Relaxed structures from a DFT study of interstitial N at the coincidence interface of C54 TiSi2(001) with N-terminated wurtzite AlN(000-1)

They can include metastable forms and reference structures, such as a clean host or a free molecule. Learned potentials proposed many of the starting structures, and made any amorphous part.

A slab (Al36N36Si54Ti27, net moment 6 μB), relaxed in r2SCAN with the first 30 atoms held:
153
Lattice="9.5153 0 0 4.7153 8.2648 0 0 0 36.82" pbc="T T F"
N 11.582 5.033 13.535
N 3.676 2.253 13.556
N 5.257 5.02 13.551
N 8.428 5.037 13.63
N 9.986 7.765 13.648
N 6.824 7.767 13.685
N 6.841 2.275 13.767
N 10.032 2.282 13.76
N 13.161 7.754 13.779
Al 3.707 0.455 14.214
Al 2.186 3.245 14.186
Al 5.184 3.232 14.203
Al 3.673 5.826 14.19
Al 6.824 5.908 14.205
Al 10.04 5.924 14.163
Al 0.548 0.425 14.349
Al 6.831 0.414 14.312
Al 8.44 3.239 14.296
Si 3.765 4.089 16.39
Si 3.748 1.201 16.672
Si 6.241 5.48 16.676
Si 10.752 5.456 16.682
Si 6.358 0.007 16.789
Ti 6.246 2.646 16.754
Ti 10.914 2.659 16.809
Si 8.569 3.918 16.786
Ti 8.534 6.824 16.816
Ti 13.298 6.858 16.801
Si 6.066 8.249 16.817
Si 8.641 1.272 16.925
N 3.696 0.432 6.529
N 8.441 3.187 6.5
N 3.669 5.942 6.546
N 0.526 0.437 6.556
N 6.869 0.432 6.555
N 2.096 3.186 6.564
N 5.265 3.187 6.576
N 6.841 5.941 6.559
N 10.013 5.939 6.577
Al 3.642 2.225 6.865
Al 6.912 2.297 6.88
Al 10.008 2.322 6.859
Al 8.395 4.972 6.864
Al 11.655 5.005 6.869
Al 5.234 5.07 6.871
Al 13.173 7.72 6.882
Al 6.877 7.774 6.862
Al 9.947 7.809 6.881
N 6.842 2.248 8.828
N 10.021 2.239 8.833
N 3.698 2.281 8.841
N 5.267 4.997 8.842
N 8.436 5.028 8.835
N 11.573 5.024 8.845
N 6.791 7.783 8.83
N 10.029 7.77 8.83
N 13.168 7.815 8.829
Al 3.69 0.428 9.231
Al 3.665 5.951 9.218
Al 0.517 0.438 9.348
Al 6.874 0.435 9.345
Al 2.085 3.178 9.252
Al 5.274 3.177 9.316
Al 8.442 3.177 9.264
Al 6.841 5.947 9.271
Al 10.006 5.944 9.311
N 3.693 0.416 11.196
N 2.082 3.177 11.205
N 5.285 3.175 11.234
N 3.671 5.964 11.188
N 6.847 5.952 11.212
N 10.001 5.952 11.223
N 0.515 0.435 11.294
N 6.877 0.437 11.289
N 8.438 3.177 11.253
Al 11.599 5.026 11.629
Al 3.679 2.254 11.653
Al 5.259 5.029 11.65
Al 8.423 5.027 11.694
Al 6.833 7.773 11.733
Al 9.986 7.777 11.714
Al 6.856 2.273 11.764
Al 10.032 2.275 11.756
Al 13.173 7.762 11.775
Si 4.941 3.347 18.817
Ti 12.134 4.734 18.781
Ti 5.009 0.6 18.87
Si 2.696 1.998 18.876
Si 7.398 1.992 18.927
Si 9.738 3.333 18.93
Ti 7.375 4.737 18.894
Si 5.034 6.126 18.873
Si 9.793 6.129 18.886
Si 7.314 7.481 18.912
Si 12.085 7.477 18.918
Ti 9.78 0.599 19.031
Ti 2.628 0.614 21.041
Si 5.053 2.016 20.999
Si 2.582 3.359 20.991
Ti 5.009 4.718 21.01
Ti 9.745 4.749 21.035
Si 7.399 6.131 21.048
Si 12.165 6.096 20.998
Si 9.701 7.48 21.022
Ti 7.407 0.592 21.05
Si 9.796 2.021 21.095
Si 7.354 3.34 21.054
Si 4.957 7.433 21.083
Ti 3.812 2.667 23.127
Si 10.976 4.052 23.142
Si 3.782 5.414 23.128
Ti 10.94 6.801 23.138
Si 8.587 8.197 23.148
Si 1.413 1.261 23.203
Si 6.162 1.283 23.151
Ti 8.572 2.669 23.212
Si 6.217 4.062 23.181
Si 8.53 5.414 23.167
Ti 6.183 6.801 23.201
Si 13.348 8.197 23.179
Si 3.837 4.073 25.235
Si 10.912 5.411 25.237
Si 10.966 8.2 25.248
Si 3.785 1.257 25.258
Ti 6.203 2.647 25.313
Ti 10.953 2.684 25.308
Si 8.545 4.083 25.33
Si 6.163 5.401 25.345
Ti 8.531 6.812 25.29
Ti 13.341 6.789 25.282
Si 8.617 1.252 25.366
Si 6.194 8.193 25.407
Si 9.779 6.168 27.338
Ti 5.075 0.684 27.421
Si 2.708 1.948 27.42
Si 4.868 3.361 27.394
Si 9.685 3.433 27.447
Ti 12.082 4.645 27.401
Si 4.843 5.834 27.443
Si 12.152 7.46 27.365
Si 7.479 1.918 27.492
Si 7.528 7.697 27.508
Ti 7.325 4.692 27.565
Ti 9.823 0.645 27.651
Si 6.095 6.802 29.181
Si 10.954 2.627 29.335
Si 6.042 2.663 29.305
Si 12.724 6.239 29.401
Si 9.355 7.427 29.445
Ti 6.979 0.313 29.541
Ti 10.294 5.075 29.502
Ti 8.473 2.92 29.645
Si 7.832 5.513 30.088

A slab (Al36N37Si54Ti27, net moment 5 μB), relaxed in r2SCAN with the first 30 atoms held:
154
Lattice="9.5153 0 0 4.7153 8.2648 0 0 0 36.82" pbc="T T F"
N 11.582 5.033 13.535
N 3.676 2.253 13.556
N 5.257 5.02 13.551
N 8.428 5.037 13.63
N 9.986 7.765 13.648
N 6.824 7.767 13.685
N 6.841 2.275 13.767
N 10.032 2.282 13.76
N 13.161 7.754 13.779
Al 3.707 0.455 14.214
Al 2.186 3.245 14.186
Al 5.184 3.232 14.203
Al 3.673 5.826 14.19
Al 6.824 5.908 14.205
Al 10.04 5.924 14.163
Al 0.548 0.425 14.349
Al 6.831 0.414 14.312
Al 8.44 3.239 14.296
Si 3.765 4.089 16.39
Si 3.748 1.201 16.672
Si 6.241 5.48 16.676
Si 10.752 5.456 16.682
Si 6.358 0.007 16.789
Ti 6.246 2.646 16.754
Ti 10.914 2.659 16.809
Si 8.569 3.918 16.786
Ti 8.534 6.824 16.816
Ti 13.298 6.858 16.801
Si 6.066 8.249 16.817
Si 8.641 1.272 16.925
N 3.696 0.432 6.53
N 8.441 3.187 6.501
N 3.669 5.942 6.547
N 0.526 0.437 6.556
N 6.869 0.432 6.555
N 2.096 3.186 6.564
N 5.265 3.187 6.576
N 6.841 5.941 6.56
N 10.013 5.938 6.577
Al 3.642 2.225 6.866
Al 6.912 2.297 6.881
Al 10.008 2.321 6.859
Al 8.395 4.972 6.864
Al 11.655 5.005 6.869
Al 5.234 5.071 6.871
Al 13.173 7.72 6.882
Al 6.877 7.773 6.862
Al 9.948 7.809 6.881
N 6.842 2.248 8.829
N 10.021 2.239 8.833
N 3.698 2.281 8.842
N 5.267 4.997 8.842
N 8.436 5.028 8.835
N 11.573 5.024 8.845
N 6.79 7.783 8.831
N 10.029 7.77 8.83
N 13.168 7.815 8.829
Al 3.69 0.428 9.231
Al 3.666 5.951 9.218
Al 0.517 0.438 9.348
Al 6.874 0.435 9.345
Al 2.085 3.178 9.253
Al 5.274 3.177 9.317
Al 8.442 3.177 9.264
Al 6.841 5.947 9.271
Al 10.006 5.944 9.311
N 3.693 0.417 11.196
N 2.082 3.177 11.206
N 5.285 3.175 11.234
N 3.671 5.964 11.188
N 6.847 5.952 11.211
N 10.001 5.953 11.223
N 0.515 0.435 11.294
N 6.877 0.437 11.29
N 8.438 3.177 11.253
Al 11.599 5.026 11.629
Al 3.679 2.254 11.653
Al 5.259 5.029 11.65
Al 8.423 5.027 11.694
Al 6.833 7.773 11.733
Al 9.986 7.777 11.714
Al 6.856 2.273 11.764
Al 10.032 2.275 11.756
Al 13.173 7.762 11.775
Si 4.941 3.347 18.817
Ti 12.134 4.733 18.78
Ti 5.008 0.599 18.873
Si 2.695 1.996 18.874
Si 7.398 1.99 18.928
Si 9.734 3.333 18.929
Ti 7.374 4.736 18.893
Si 5.035 6.124 18.873
Si 9.793 6.128 18.888
Si 7.311 7.478 18.91
Si 12.086 7.475 18.919
Ti 9.78 0.597 19.03
Ti 2.628 0.613 21.036
Si 5.049 2.016 21
Si 2.582 3.358 20.992
Ti 5.005 4.718 21.014
Ti 9.744 4.746 21.038
Si 7.399 6.131 21.046
Si 12.167 6.093 21.001
Si 9.702 7.479 21.022
Ti 7.405 0.59 21.055
Si 9.793 2.016 21.093
Si 7.346 3.341 21.054
Si 4.956 7.428 21.082
Ti 3.814 2.669 23.134
Si 10.981 4.048 23.145
Si 3.776 5.403 23.141
Ti 10.936 6.797 23.136
Si 8.578 8.199 23.145
Si 1.415 1.266 23.193
Si 6.163 1.286 23.154
Ti 8.567 2.671 23.205
Si 6.216 4.074 23.187
Si 8.523 5.406 23.162
Ti 6.184 6.796 23.207
Si 13.351 8.186 23.176
Si 10.882 5.407 25.244
Si 3.808 1.254 25.268
Si 8.601 1.253 25.332
Ti 6.199 2.653 25.318
Ti 10.981 2.678 25.317
Si 3.871 4.065 25.256
Si 8.532 4.087 25.337
Ti 8.524 6.821 25.266
Ti 13.315 6.773 25.293
Si 10.956 8.195 25.26
Si 6.155 5.414 25.388
Si 6.174 8.193 25.377
Si 9.724 6.177 27.323
Ti 5.069 0.647 27.432
Si 7.45 1.931 27.424
Si 9.705 3.422 27.43
Ti 12.083 4.649 27.354
Si 12.051 7.351 27.375
Si 2.779 1.938 27.45
Si 4.931 3.391 27.457
Si 4.891 5.984 27.512
Si 7.389 7.592 27.463
Ti 9.736 0.656 27.6
Ti 7.36 4.666 27.616
Si 1.733 2.985 29.28
Si 6.234 2.667 29.416
Ti 7.237 0.269 29.486
Ti 9.942 5.138 29.506
Si 12.41 6.01 29.478
Ti 8.821 2.479 29.584
Si 7.408 6.629 29.631
N 9.18 0.536 29.731
Si 5.01 7.18 29.672
Si 7.532 4.487 30.404

A slab (Al36N36Si54Ti27, net moment 5 μB), relaxed in r2SCAN with the first 30 atoms held:
153
Lattice="9.5153 0 0 4.7153 8.2648 0 0 0 36.82" pbc="T T F"
N 11.582 5.033 13.535
N 3.676 2.253 13.556
N 5.257 5.02 13.551
N 8.428 5.037 13.63
N 9.986 7.765 13.648
N 6.824 7.767 13.685
N 6.841 2.275 13.767
N 10.032 2.282 13.76
N 13.161 7.754 13.779
Al 3.707 0.455 14.214
Al 2.186 3.245 14.186
Al 5.184 3.232 14.203
Al 3.673 5.826 14.19
Al 6.824 5.908 14.205
Al 10.04 5.924 14.163
Al 0.548 0.425 14.349
Al 6.831 0.414 14.312
Al 8.44 3.239 14.296
Si 3.765 4.089 16.39
Si 3.748 1.201 16.672
Si 6.241 5.48 16.676
Si 10.752 5.456 16.682
Si 6.358 0.007 16.789
Ti 6.246 2.646 16.754
Ti 10.914 2.659 16.809
Si 8.569 3.918 16.786
Ti 8.534 6.824 16.816
Ti 13.298 6.858 16.801
Si 6.066 8.249 16.817
Si 8.641 1.272 16.925
N 3.696 0.432 6.529
N 8.441 3.187 6.5
N 3.669 5.942 6.546
N 0.527 0.437 6.556
N 6.869 0.432 6.555
N 2.096 3.186 6.564
N 5.265 3.187 6.576
N 6.841 5.941 6.559
N 10.013 5.938 6.578
Al 3.643 2.225 6.866
Al 6.912 2.297 6.88
Al 10.008 2.321 6.859
Al 8.395 4.972 6.863
Al 11.655 5.006 6.869
Al 5.234 5.071 6.87
Al 13.173 7.72 6.882
Al 6.878 7.773 6.862
Al 9.947 7.809 6.882
N 6.842 2.248 8.828
N 10.021 2.239 8.833
N 3.697 2.281 8.841
N 5.267 4.997 8.842
N 8.436 5.027 8.835
N 11.573 5.024 8.845
N 6.791 7.783 8.83
N 10.029 7.77 8.83
N 13.168 7.815 8.829
Al 3.69 0.428 9.231
Al 3.666 5.951 9.218
Al 0.517 0.438 9.348
Al 6.874 0.435 9.345
Al 2.084 3.178 9.253
Al 5.274 3.177 9.316
Al 8.442 3.177 9.264
Al 6.841 5.947 9.27
Al 10.006 5.944 9.311
N 3.693 0.417 11.196
N 2.082 3.177 11.206
N 5.285 3.175 11.234
N 3.671 5.964 11.188
N 6.847 5.952 11.211
N 10.001 5.952 11.223
N 0.515 0.435 11.294
N 6.877 0.437 11.29
N 8.438 3.177 11.253
Al 11.599 5.026 11.629
Al 3.679 2.254 11.653
Al 5.259 5.029 11.65
Al 8.423 5.027 11.694
Al 6.833 7.773 11.733
Al 9.986 7.777 11.714
Al 6.856 2.273 11.765
Al 10.032 2.275 11.757
Al 13.173 7.762 11.775
Si 4.942 3.346 18.819
Ti 12.134 4.734 18.783
Ti 5.008 0.599 18.872
Si 2.697 1.999 18.876
Si 7.399 1.991 18.928
Si 9.735 3.332 18.93
Ti 7.375 4.737 18.892
Si 5.035 6.125 18.875
Si 9.792 6.128 18.887
Si 7.311 7.48 18.911
Si 12.084 7.475 18.919
Ti 9.78 0.597 19.029
Ti 2.628 0.615 21.038
Si 5.051 2.014 21
Si 2.576 3.358 20.997
Ti 5.004 4.719 21.015
Ti 9.747 4.747 21.037
Si 7.397 6.131 21.043
Si 12.17 6.097 21.005
Si 9.709 7.48 21.022
Ti 7.41 0.59 21.054
Si 9.799 2.015 21.095
Si 7.349 3.342 21.051
Si 4.957 7.431 21.084
Si 6.169 1.285 23.143
Ti 3.816 2.676 23.13
Si 3.773 5.413 23.148
Ti 10.936 6.79 23.145
Si 8.58 8.186 23.136
Si 1.416 1.266 23.199
Ti 8.57 2.673 23.202
Si 6.216 4.078 23.184
Si 10.982 4.065 23.162
Si 8.519 5.404 23.159
Ti 6.188 6.802 23.204
Si 13.355 8.189 23.186
Si 3.81 1.257 25.231
Si 10.961 8.193 25.241
Si 8.602 1.27 25.332
Ti 6.19 2.652 25.299
Ti 10.963 2.679 25.317
Si 3.838 4.076 25.262
Si 8.549 4.094 25.32
Si 10.87 5.418 25.3
Ti 8.527 6.808 25.273
Ti 13.334 6.785 25.317
Si 6.142 5.411 25.375
Si 6.204 8.174 25.401
Ti 5.09 0.717 27.372
Si 2.791 1.947 27.405
Si 7.464 1.962 27.44
Si 4.931 3.401 27.425
Si 9.67 3.43 27.442
Ti 12.079 4.657 27.442
Si 9.719 6.282 27.43
Si 12.075 7.437 27.367
Ti 9.792 0.709 27.544
Si 4.847 5.885 27.512
Si 7.524 7.696 27.487
Ti 7.366 4.7 27.559
Si 6.286 6.686 29.221
Si 1.589 2.719 29.267
Si 6.189 2.842 29.405
Ti 7.025 0.374 29.47
Ti 10.021 5.009 29.501
Si 12.389 6.213 29.459
Ti 8.681 2.5 29.654
Si 14.077 8.066 30.094
Si 7.448 4.809 30.233
